| Crystal | System | Method | Remark | Result |
|---|---|---|---|---|
| HF-induced B–O bond rupture in aqueous solution for the borosilicate glass model BF2-OSi(OH)3 | extra explicit waters: 3, etchant: 1 M, mechanism: associative | ωB97M-V/SMD//B3LYP-D4 | this method missed its lab check | Gibbs free energy of association of the separated reactants into the reactant complex at 25 °C 12.3 kJ mol⁻¹; ΔG(INT) vs. separated reactants (adduct, 25 °C) -45.7 kJ mol⁻¹; ΔG(separated reactants → product complex) at 25 °C -37.4 kJ mol⁻¹ |
| reaction in water of the HF2⁻ anion with the silicon nitride model compound Si(NHSiH3)2(OH)-NHSiH3 to break the Si–N bond | extra explicit waters: 3, etchant: 1 M, mechanism: associative | ωB97M-V/SMD//B3LYP-D4 | this method missed its lab check | Gibbs free energy of association of the separated reactants into the reactant complex at 25 °C 19.0 kJ mol⁻¹; G_rel of the 1st TS (forming Si–F bond, 25 °C, zero at separated reactants) 53.8 kJ mol⁻¹; Gibbs free energy at 25 °C of adduct intermediate Int1 referenced to the infinitely separated reactants 24.9 kJ mol⁻¹; ΔG(separated reactants → TS2) at 25 °C with 2 H transfers in TS2 45.8 kJ mol⁻¹; relative Gibbs energy of the adduct INT2 (25 °C, separated reactants as zero) -5.1 kJ mol⁻¹; ΔG(TS3, Si–N cleavage) vs. separated reactants at 25 °C 2.9 kJ mol⁻¹ |
| H3PO4-induced Si–O bond scission in Si(CH3)2(OH)–OSiH3 (low-k OSG cluster model) in water | direct mechanism with no adduct intermediate, 3 additional explicit waters, etchant concentration 1 mol/L | r2SCAN-D4/SMD//B3LYP-D4 | this method missed its lab check | Gibbs free energy of association of the separated reactants into the reactant complex at 25 °C 12.8 kJ mol⁻¹; ΔG(separated reactants → TS, 25 °C) for concerted Si–O bond formation and cleavage with 2 H transfers 89.7 kJ mol⁻¹; ΔG(separated reactants → product complex) at 25 °C 11.4 kJ mol⁻¹ |
| aqueous cleavage of the Si-Si bond of Si(AsH2)(SiH3)(OH)-SiH3 (a cluster model of silicon with arsenic) by water | in neat water with 3 additional explicit waters, direct route without adduct formation | r2SCAN-D4/SMD//B3LYP-D4 | this method missed its lab check | Gibbs free energy of association of the separated reactants into the reactant complex at 25 °C 9.7 kJ mol⁻¹; Gibbs energy of activation Δ‡G at 25 °C for step 1 (silicon–oxygen bond formation, silicon–silicon bond cleavage and hydrogen transfer) referenced to the separated reactants 105.9 kJ mol⁻¹; Gibbs free energy of the intermediate (bond cleaved, new group on the central atom) relative to the separated reactants at 25 °C 84.5 kJ mol⁻¹; ΔG(separated reactants → product complex) at 25 °C -71.4 kJ mol⁻¹ |
| aqueous cleavage of the Si-O bond of Si-OH at a corner of the cage Si4O6, whose other corners bear H (a cluster model of SiO2) by H3PO4 | extra explicit waters: 3, etchant: 1 M, mechanism: associative | ωB97M-V/SMD//B3LYP-D4 | this method missed its lab check | Gibbs free energy of association of the separated reactants into the reactant complex at 25 °C 17.4 kJ mol⁻¹; Gibbs free energy at 25 °C of adduct intermediate Int1 referenced to the infinitely separated reactants 38.4 kJ mol⁻¹; Gibbs free energy of the second transition state (H transfer) relative to the separated reactants at 25 °C 45.3 kJ mol⁻¹; relative Gibbs energy of the adduct INT2 (25 °C, separated reactants as zero) 43.7 kJ mol⁻¹; ΔG(TS3, Si–O cleavage) vs. separated reactants at 25 °C 52.6 kJ mol⁻¹; ΔG(separated reactants → product complex) at 25 °C 41.8 kJ mol⁻¹ |
| neutral aqueous hydrolysis of SiF3–OSi(OH)F2 (a cluster mimicking SiO2) at the Si–O bond | associative pathway in pure water, 3 extra explicit H2O | LC-ωPBE-D3(BJ)/SMD//B3LYP-D4 | this method missed its lab check | Gibbs free energy of association of the separated reactants into the reactant complex at 25 °C 15.2 kJ mol⁻¹; Gibbs free energy at 25 °C of adduct intermediate Int1 referenced to the infinitely separated reactants -9.7 kJ mol⁻¹; Gibbs free energy of the second transition state (H transfer) relative to the separated reactants at 25 °C -6.5 kJ mol⁻¹; relative Gibbs energy of the adduct INT2 (25 °C, separated reactants as zero) -11.2 kJ mol⁻¹; G_rel of the 3rd TS (Si–O bond scission with H transfer, T = 25 °C, zero at isolated reactants) 18.2 kJ mol⁻¹; ΔG(separated reactants → product complex) at 25 °C 4.0 kJ mol⁻¹ |
| breaking of the Ge-Si bond in a cluster model of SiGe, Ge(SiH3)(OH)2-SiH3, on reaction with HF2⁻ in the aqueous phase | extra explicit waters: 2, etchant: 1 M, mechanism: associative | PBE0-D3(BJ)/SMD//B3LYP-D4 | this method missed its lab check | Gibbs free energy of association of the separated reactants into the reactant complex at 25 °C 13.8 kJ mol⁻¹; Gibbs free energy of the first transition state (Ge-F bond formation and 3 H transfers) relative to the separated reactants at 25 °C 56.8 kJ mol⁻¹; ΔG(INT) vs. separated reactants (adduct, 25 °C) 41.2 kJ mol⁻¹; free energy of the second transition state (Ge–Si bond breaking and 2 hydrogen transfers) with respect to the isolated reactants at 25 °C 134.5 kJ mol⁻¹; ΔG(separated reactants → product complex) at 25 °C -7.3 kJ mol⁻¹ |
| acid hydrolysis of the Si–C bond in Si(CH2SiH3)F2-CH2SiH3 (a cluster model of SiC or SiCO) by H3O⁺ in aqueous solution | direct mechanism with no adduct intermediate, 3 additional explicit waters, etchant concentration 1 mol/L | ωB97M-V/SMD//B3LYP-D4 | this method missed its lab check; probably too high, as the hydronium must stay beside the bond | Gibbs free energy of association of the separated reactants into the reactant complex at 25 °C 36.9 kJ mol⁻¹; G(TS1) − G(separated reactants) for H transfer at 25 °C 189.7 kJ mol⁻¹; G_rel (intermediate, scissile bond intact, 25 °C, zero at separated reactants) 185.7 kJ mol⁻¹; Gibbs energy of the second transition state relative to the separated reactants (Si-O forms, Si-C breaks and H transfer, 25 °C) 191.6 kJ/mol; ΔG(separated reactants → product complex) at 25 °C -36.5 kJ mol⁻¹ |